First-principles data

At the r2SCAN level, an O atom (bonded to 3 Ga; 3.98 Å from the defect) at interstitial H (charge -1; as a hydroxyl; nearest metals Zn at 2.5 Å, Ga at 2.5 Å, Zn at 2.6 Å, Ga at 2.8 Å and Ga at 3.0 Å) in Ga-Zn-O in the amorphous phase (Ga:Zn at. ratio 5:1) (remark: not checked against measurements; a learned potential made the glass; metals trap two of the electrons; without the cell's charged background, about 0.2 eV higher per unit of positive charge; with the core hole its sign may differ) shows an O 1s binding energy shift without final-state effects, relative to the O average in the defect-free film of -0.13 eV and an initial-state O 1s core-level shift (CLS) from the same atom's binding energy in the pristine structure of 0.08 eV.

According to r2SCAN, an O atom (bonded to 1 In, 1 Ga and 1 Zn; 3.12 Å from the defect) at an O vacancy (charge +2; the missing O was bonded to 1 In, 1 Ga and 1 Zn; nearest metals Zn at 2.3 Å, In at 2.4 Å, Ga at 2.6 Å, In at 3.0 Å and In at 3.2 Å) in amorphous In-Ga-Zn-O (In:Ga:Zn = 2:3:1) (remark: not checked against measurements; a learned potential made the glass; includes a lasting rearrangement of the glass; without the cell's charged background, about 0.2 eV higher per unit of positive charge; with the core hole its sign may differ) has an O 1s binding energy shift without final-state effects, relative to the O average in the defect-free film of -0.34 eV and an initial-state O 1s core-level shift (CLS) from the same atom's binding energy in the pristine structure of 0.11 eV.

At the r2SCAN level, an O atom (bonded to 1 In and 3 Zn; 3.09 Å from the defect) at an O vacancy (charge 0; the missing O was bonded to 2 In and 2 Zn; nearest metals Zn at 1.5 Å, Zn at 1.6 Å, In at 2.3 Å, In at 2.6 Å and Zn at 2.9 Å) in In-Zn-O in the amorphous phase (In:Zn at. ratio 1:2) (remark: not checked against measurements; a learned potential made the glass; with the core hole its sign may differ) shows an O 1s binding energy shift without final-state effects, relative to the O average in the defect-free film of 0.39 eV and an initial-state O 1s core-level shift (CLS) from the same atom's binding energy in the pristine structure of 0.07 eV.

At the r2SCAN level, an O atom (bonded to 3 Ga; 2.88 Å from the defect) at an O vacancy holding one H (charge -1; as H on metal; the missing O was bonded to 3 Ga; nearest metals Ga at 1.9 Å, Ga at 2.0 Å, Ga at 2.2 Å, Ga at 3.0 Å and Ga at 3.2 Å) in Ga$_2$O$_3$ in the amorphous state (remark: not checked against measurements; a learned potential made the glass; metals trap two of the electrons; without the cell's charged background, about 0.2 eV higher per unit of positive charge; with the core hole its sign may differ) shows an O 1s binding energy shift without final-state effects, relative to the O average in the defect-free film of 0.10 eV and an initial-state O 1s core-level shift (CLS) from the same atom's binding energy in the pristine structure of 0.21 eV.

At the r2SCAN level, an O atom (bonded to 3 In; 3.11 Å from the defect) at an O vacancy holding two H (charge 0; as two H on metals; the missing O was bonded to 2 In and 1 Zn; nearest metals Zn at 1.9 Å, In at 2.2 Å, In at 2.4 Å, Zn at 3.2 Å and In at 3.4 Å) in In-Zn-O in the amorphous phase (In:Zn at. ratio 5:1) (remark: not checked against measurements; a learned potential made the glass; the structure isn't a minimum in HSE06; with the core hole its sign may differ) shows an O 1s binding energy shift without final-state effects, relative to the O average in the defect-free film of -0.40 eV and an initial-state O 1s core-level shift (CLS) from the same atom's binding energy in the pristine structure of -0.02 eV.

At the r2SCAN level, an O atom (bonded to 2 In and 1 Ga; 3.71 Å from the defect) at interstitial H (charge +1; as a hydroxyl; nearest metals In at 2.6 Å, Ga at 2.6 Å, In at 2.7 Å, In at 2.8 Å and In at 3.5 Å) in In-Ga-O in the amorphous phase (In:Ga at. ratio 2:1) (remark: not checked against measurements; a learned potential made the glass; without the cell's charged background, about 0.2 eV higher per unit of positive charge; with the core hole its sign may differ) shows an O 1s binding energy shift without final-state effects, relative to the O average in the defect-free film of -0.26 eV and an initial-state O 1s core-level shift (CLS) from the same atom's binding energy in the pristine structure of 0.22 eV.

At the r2SCAN level, an O atom (bonded to 2 Ga and 1 Zn; 3.37 Å from the defect) at an O vacancy holding two H (charge +2; as one H on metal and a hydroxyl; the missing O was bonded to 2 Ga and 1 Zn; nearest metals Ga at 1.9 Å, Ga at 1.9 Å, Ga at 2.9 Å, Zn at 3.0 Å and Zn at 3.3 Å) in Ga-Zn-O in the amorphous phase (Ga:Zn at. ratio 1:2) (remark: not checked against measurements; a learned potential made the glass; without the cell's charged background, about 0.2 eV higher per unit of positive charge; with the core hole its sign may differ) shows an O 1s binding energy shift without final-state effects, relative to the O average in the defect-free film of 0.34 eV and an initial-state O 1s core-level shift (CLS) from the same atom's binding energy in the pristine structure of 0.22 eV.

According to r2SCAN, an O atom (bonded to 1 In and 3 Zn; 3.19 Å from the defect) at an O vacancy (charge 0; the missing O was bonded to 1 In and 3 Zn; nearest metals Zn at 1.5 Å, Zn at 2.0 Å, Zn at 2.4 Å, In at 2.5 Å and Zn at 3.1 Å) in In-Zn-O in the amorphous phase (In:Zn at. ratio 1:5) (remark: not checked against measurements; a learned potential made the glass; with the core hole its sign may differ) has an O 1s binding energy shift without final-state effects, relative to the O average in the defect-free film of 0.54 eV and an initial-state O 1s core-level shift (CLS) from the same atom's binding energy in the pristine structure of 0.07 eV.

According to r2SCAN, an O atom (bonded to 2 In, 1 Ga and 1 Zn; 2.69 Å from the defect) at an O vacancy with one H 3.8 Å away (charge -1; as H on metal; the missing O was bonded to 1 Ga and 2 Zn; the metals nearest to the vacant site are In at 1.6 Å, In at 1.8 Å, Zn at 1.9 Å, Zn at 3.5 Å and In at 3.6 Å) in amorphous In-Ga-Zn-O (In:Ga:Zn = 5:1:3) (remark: not checked against measurements; a learned potential made the glass; it may ionize in a larger cell; metals trap two of the electrons, and in HSE06 such forms are almost never as stable as charge +1; without the cell's charged background, about 0.2 eV higher per unit of positive charge; with the core hole its sign may differ) has an O 1s binding energy shift without final-state effects, relative to the O average in the defect-free film of 0.02 eV and an initial-state O 1s core-level shift (CLS) from the same atom's binding energy in the pristine structure of -0.06 eV.

At the r2SCAN level, an O atom (bonded to 2 In and 1 Ga; 2.61 Å from the defect) at an O vacancy (charge +2; the missing O was bonded to 2 Ga and 1 Zn; nearest metals Ga at 2.0 Å, Zn at 2.2 Å, Ga at 2.2 Å, Ga at 2.9 Å and Ga at 2.9 Å) in amorphous In-Ga-Zn-O (In:Ga:Zn = 1:3:2) (remark: not checked against measurements; a learned potential made the glass; without the cell's charged background, about 0.2 eV higher per unit of positive charge; with the core hole its sign may differ) shows an O 1s binding energy shift without final-state effects, relative to the O average in the defect-free film of 0.16 eV and an initial-state O 1s core-level shift (CLS) from the same atom's binding energy in the pristine structure of 0.34 eV.

At the r2SCAN level, an O atom (bonded to 1 Ga and 3 Zn; to 1 Ga and 2 Zn without the defect; 2.66 Å from the defect) at an O vacancy holding two H (charge +2; as one H on metal and a hydroxyl; the missing O was bonded to 1 In, 1 Ga and 1 Zn; nearest metals Ga at 2.1 Å, Zn at 2.2 Å, In at 2.7 Å, Ga at 2.8 Å and Zn at 3.1 Å) in amorphous In-Ga-Zn-O (In:Ga:Zn = 1:4:1) (remark: not checked against measurements; a learned potential made the glass; without the cell's charged background, about 0.2 eV higher per unit of positive charge; with the core hole its sign may differ) shows an O 1s binding energy shift without final-state effects, relative to the O average in the defect-free film of 0.61 eV and an initial-state O 1s core-level shift (CLS) from the same atom's binding energy in the pristine structure of 0.69 eV.

At the r2SCAN level, an O atom (neighbours Zn at 2.04 Å (which has 4 O), Zn at 2.05 Å (4 O), Zn at 2.07 Å (4 O), In at 2.07 Å (4 O); 2.31 Å from the defect) at an O vacancy (charge +2; the missing O was bonded to 2 In and 2 Zn; nearest metals In at 2.1 Å, In at 2.2 Å, Zn at 2.4 Å, Zn at 2.7 Å and Zn at 3.3 Å) in In-Zn-O in the amorphous phase (In:Zn at. ratio 1:1) (remark: not checked against measurements; a learned potential made the glass; without the cell's charged background, about 0.2 eV higher per unit of positive charge; with the core hole its sign may differ) shows an O 1s binding energy shift without final-state effects, relative to the O average in the defect-free film of 0.53 eV and an initial-state O 1s core-level shift (CLS) from the same atom's binding energy in the pristine structure of 0.61 eV.

According to r2SCAN, an O atom (bonded to 4 In; 3.28 Å from the defect) at an O vacancy (charge 0; the missing O was bonded to 3 In; nearest metals In at 1.8 Å, In at 2.0 Å, In at 2.6 Å, In at 3.5 Å and In at 3.8 Å) in In$_2$O$_3$ in the amorphous state (remark: not checked against measurements; a learned potential made the glass; the structure isn't a minimum in HSE06; with the core hole its sign may differ) has an O 1s binding energy shift without final-state effects, relative to the O average in the defect-free film of -0.42 eV and an initial-state O 1s core-level shift (CLS) from the same atom's binding energy in the pristine structure of 0.02 eV.

According to r2SCAN, an O atom (bonded to 2 In and 2 Ga; 2.70 Å from the defect) at an O vacancy holding two H (charge 0; as two H on metals; the missing O was bonded to 4 In; nearest metals In at 2.1 Å, In at 2.2 Å, In at 2.3 Å, In at 2.4 Å and Ga at 3.2 Å) in amorphous In-Ga-Zn-O (In:Ga:Zn = 4:1:1) (remark: not checked against measurements; a learned potential made the glass; with the core hole its sign may differ) has an O 1s binding energy shift without final-state effects, relative to the O average in the defect-free film of 0.36 eV and an initial-state O 1s core-level shift (CLS) from the same atom's binding energy in the pristine structure of -0.21 eV.

According to r2SCAN, an O atom (bonded to 3 Ga; 2.64 Å from the defect) at an O vacancy (charge +2; the missing O was bonded to 2 Ga and 1 Zn; nearest metals Zn at 1.9 Å, Ga at 2.5 Å, Ga at 2.8 Å, Ga at 2.8 Å and Ga at 3.2 Å) in amorphous Ga-Zn oxide (Ga:Zn = 2:1) (remark: not checked against measurements; a learned potential made the glass; without the cell's charged background, about 0.2 eV higher per unit of positive charge; with the core hole its sign may differ) has an O 1s binding energy shift without final-state effects, relative to the O average in the defect-free film of 0.74 eV and an initial-state O 1s core-level shift (CLS) from the same atom's binding energy in the pristine structure of 0.28 eV.

According to r2SCAN, an O atom (bonded to 1 In and 3 Ga; 3.88 Å from the defect) at interstitial H (charge -1; as H on metal; nearest metals In at 1.8 Å, Ga at 1.9 Å, Ga at 2.6 Å, In at 2.7 Å and Ga at 3.2 Å) in In-Ga-O in the amorphous phase (In:Ga at. ratio 1:2) (remark: not checked against measurements; a learned potential made the glass; usually not the lowest form at this charge; without the cell's charged background, about 0.2 eV higher per unit of positive charge; with the core hole its sign may differ) has an O 1s binding energy shift without final-state effects, relative to the O average in the defect-free film of 0.85 eV and an initial-state O 1s core-level shift (CLS) from the same atom's binding energy in the pristine structure of -0.21 eV.

At the r2SCAN level, an O atom (bonded to 3 Ga; 3.61 Å from the defect) at interstitial H (charge -1; as H on metal; nearest metals Zn at 1.6 Å, Zn at 2.0 Å, Zn at 3.2 Å, Ga at 3.2 Å and Zn at 3.5 Å) in amorphous Ga-Zn oxide (Ga:Zn = 1:1) (remark: not checked against measurements; a learned potential made the glass; usually not the lowest form at this charge; without the cell's charged background, about 0.2 eV higher per unit of positive charge; with the core hole its sign may differ) shows an O 1s binding energy shift without final-state effects, relative to the O average in the defect-free film of 0.55 eV and an initial-state O 1s core-level shift (CLS) from the same atom's binding energy in the pristine structure of -0.01 eV.

According to r2SCAN, an O atom (bonded to 2 In and 1 Ga; 1.56 Å from the defect) at interstitial H (charge -1; as a hydroxyl; nearest metals Zn at 2.3 Å, In at 2.5 Å, Zn at 2.6 Å, In at 2.8 Å and In at 2.8 Å) in amorphous In-Ga-Zn-O (In:Ga:Zn = 2:1:3) (remark: not checked against measurements; a learned potential made the glass; it may ionize in a larger cell; metals trap two of the electrons, and in HSE06 such forms are almost never as stable as charge +1; without the cell's charged background, about 0.2 eV higher per unit of positive charge; with the core hole its sign may differ) has an O 1s binding energy shift without final-state effects, relative to the O average in the defect-free film of -0.45 eV and an initial-state O 1s core-level shift (CLS) from the same atom's binding energy in the pristine structure of 0.08 eV.

At the r2SCAN level, an O atom (bonded to 2 In and 2 Ga; 3.25 Å from the defect) at an O vacancy holding one H (charge -1; as H on metal; the missing O was bonded to 1 In, 1 Ga and 1 Zn; nearest metals In at 1.9 Å, Ga at 2.0 Å, Zn at 2.4 Å, In at 2.5 Å and Ga at 3.0 Å) in amorphous In-Ga-Zn-O (In:Ga:Zn = 3:2:1) (remark: not checked against measurements; a learned potential made the glass; it may ionize in a larger cell; metals trap two of the electrons, and in HSE06 such forms are almost never as stable as charge +1; includes a lasting rearrangement of the glass; without the cell's charged background, about 0.2 eV higher per unit of positive charge; with the core hole its sign may differ) shows an O 1s binding energy shift without final-state effects, relative to the O average in the defect-free film of -0.24 eV and an initial-state O 1s core-level shift (CLS) from the same atom's binding energy in the pristine structure of -0.10 eV.

According to r2SCAN, an O atom (bonded to 2 Ga and 1 Zn; 2.63 Å from the defect) at interstitial H (charge -1; as H on metal; nearest metals Ga at 1.6 Å, Ga at 2.7 Å, Zn at 2.7 Å, Zn at 3.0 Å and Zn at 3.3 Å) in amorphous In-Ga-Zn-O (In:Ga:Zn = 1:2:1) (remark: not checked against measurements; a learned potential made the glass; usually not the lowest form at this charge; without the cell's charged background, about 0.2 eV higher per unit of positive charge; with the core hole its sign may differ) has an O 1s binding energy shift without final-state effects, relative to the O average in the defect-free film of -0.19 eV and an initial-state O 1s core-level shift (CLS) from the same atom's binding energy in the pristine structure of -0.19 eV.

At the r2SCAN level, an O atom (bonded to 3 In and 1 Zn; 3.50 Å from the defect) at an O vacancy with one H 4.8 Å away (charge -1; as H on metal; the missing O was bonded to 1 In and 2 Zn; the metals nearest to the vacant site are In at 1.4 Å, Zn at 2.0 Å, Zn at 2.5 Å, Zn at 3.1 Å and Zn at 3.3 Å) in amorphous In-Ga-Zn oxide (In:Ga:Zn = 1:1:2) (remark: not checked against measurements; a learned potential made the glass; metals trap two of the electrons, and in HSE06 such forms are almost never as stable as charge +1; without the cell's charged background, about 0.2 eV higher per unit of positive charge; with the core hole its sign may differ) shows an O 1s binding energy shift without final-state effects, relative to the O average in the defect-free film of -0.34 eV and an initial-state O 1s core-level shift (CLS) from the same atom's binding energy in the pristine structure of 0.09 eV.

According to r2SCAN, an O atom (bonded to 1 Ga and 3 Zn; 3.77 Å from the defect) at an O vacancy holding one H (charge +1; as H on metal; the missing O was bonded to 1 Ga and 3 Zn; nearest metals Zn at 1.6 Å, Ga at 2.3 Å, Zn at 2.5 Å, Ga at 3.0 Å and Zn at 3.2 Å) in amorphous In-Ga-Zn-O (In:Ga:Zn = 1:3:6) (remark: not checked against measurements; a learned potential made the glass; without the cell's charged background, about 0.2 eV higher per unit of positive charge; with the core hole its sign may differ) has an O 1s binding energy shift without final-state effects, relative to the O average in the defect-free film of 0.86 eV and an initial-state O 1s core-level shift (CLS) from the same atom's binding energy in the pristine structure of 0.20 eV.

At the r2SCAN level, an O atom (bonded to 3 Ga; 3.36 Å from the defect) at interstitial H (charge -1; as a hydroxyl; nearest metals Ga at 2.4 Å, Ga at 2.5 Å, In at 2.6 Å, Ga at 3.0 Å and Ga at 3.1 Å) in amorphous In-Ga oxide (In:Ga = 1:5) (remark: not checked against measurements; a learned potential made the glass; metals trap two of the electrons, and in HSE06 such forms are almost never as stable as charge +1; without the cell's charged background, about 0.2 eV higher per unit of positive charge; with the core hole its sign may differ) shows an O 1s binding energy shift without final-state effects, relative to the O average in the defect-free film of -0.14 eV and an initial-state O 1s core-level shift (CLS) from the same atom's binding energy in the pristine structure of 0.05 eV.

At the r2SCAN level, an O atom (bonded to 2 In and 1 Ga; 2.87 Å from the defect) at an O vacancy holding two H (charge +2; as one H on metal and a hydroxyl; the missing O was bonded to 3 In and 1 Ga; nearest metals Ga at 2.0 Å, In at 2.1 Å, In at 2.2 Å, In at 2.4 Å and In at 3.6 Å) in In-Ga-O in the amorphous phase (In:Ga at. ratio 3:1) (remark: not checked against measurements; a learned potential made the glass; without the cell's charged background, about 0.2 eV higher per unit of positive charge; with the core hole its sign may differ) shows an O 1s binding energy shift without final-state effects, relative to the O average in the defect-free film of 0.15 eV and an initial-state O 1s core-level shift (CLS) from the same atom's binding energy in the pristine structure of 0.03 eV.